Computed values

reaction Al(CH3)(Cp)* → Al(CH3)* + (Cp)* on Al/Ru-terminated RuAl(110) by RPBE//rev-vdW-DF2 (remark: an adsorbate's ring lies on the surface, and has nearly left its metal) => transition-state energy relative to the adsorbed reactant 0.09 eV
the reaction H2O2* → OOH* + H* on Rh(111) precovered with 1.9 (Cp) per nm², 1.57 nm² cell by r2SCAN+rVV10//rev-vdW-DF2 (remark: the same calculation in rev-vdW-DF2 missed its lab check on clean surfaces' barriers; the slab's lower magnetic state isn't used; a reactant or product has no intact minimum; further bonds break past the saddle) => transition-state energy relative to the adsorbed reactant 0.58 eV
HCOOH* dissociation to HCO* + OH* on Ir(111) with 3.1 acac/nm² preadsorbed, 1.61 nm² cell, acac: acetylacetonate by rev-vdW-DF2 (remark: this method missed its lab check on clean surfaces' barriers; the layer rearranges into a lower form than its reference; the layer has a lower arrangement that the search missed; counts from the reactant's rearranged layer; the top may be too high, as its layer is in a higher form than the reactant's; the search may have missed a lower arrangement of the layer) => transition-state energy relative to the adsorbed reactant 0.89 eV
surface step CCCCC* → CCC* + C2* on aluminum/copper-terminated η2-CuAl(001), cell axes b < c < a by r2SCAN+rVV10//rev-vdW-DF2 (remark: the same calculation in rev-vdW-DF2 missed its lab check; the barrier may be far too high, as the path may not begin at the reactant's lowest pose) => transition-state energy relative to the adsorbed reactant 1.50 eV
the reaction SiCH2CHCH2* → CH2CHCH2* + Si* on Ni/Si-terminated NiSi(010) (axes b < a < c) by optB88-vdW//rev-vdW-DF2 (remark: the same calculation in rev-vdW-DF2 missed its lab check; the barrier may be too low, as DFT didn't follow the whole path) => transition-state energy relative to the adsorbed reactant 0.61 eV
reaction Zr(CH3CH(CH2)CH3)Cl3* → Zr(CH3C(CH2)CH3)Cl3* + H* on Al-terminated D023-ZrAl3(110) by optB88-vdW//rev-vdW-DF2 (remark: the same calculation in rev-vdW-DF2 missed its lab check; the barrier may be too low, as DFT didn't follow the whole path) => transition-state energy relative to the adsorbed reactant 0.48 eV
reaction Ti(CH3)2Cp2* → Ti(CH2)(CH3)Cp2* + H* on Si-terminated C54-TiSi2(111) precovered with 8.8 Cl per nm², surface cell area 1.82 nm² by RPBE//rev-vdW-DF2 (remark: the surface itself rearranges; the layer rearranges into a lower form than its reference; the barrier may be far too high, as the path may not begin at the reactant's lowest pose; counts from the reactant's rearranged layer; the top may be too high, as its layer is in a higher form than the reactant's; may include a further rebuilding of the surface; only an estimate, as no saddle converged; the reactant is unbound in this method, so this means little) => transition-state energy relative to the adsorbed reactant 3.21 eV
the reaction Ni(CH2CHCH2)(Cp)* → Ni(CH2CHCH)(Cp)* + H* on Al/Ni-terminated NiAl(110) precovered with 2.1 CH3CH(CH2)CH3 per nm², 0.94 nm² cell by rev-vdW-DF2 (remark: this method missed its lab check on clean surfaces' barriers) => transition-state energy relative to the adsorbed reactant 1.01 eV, saddle-point energy with respect to the gaseous reactant 0.30 eV, change in transition-state energy from the clean surface, with both energies relative to the gas -0.06 eV